[r2SCAN+rVV10] P4/nmm PrOBr(001) on R-3m RbNdS2(10-14): interface separation energy = 0.23 J/m^2, shortest interfacial contact distance = 3.48 Å, interface dipole potential = 0.06 eV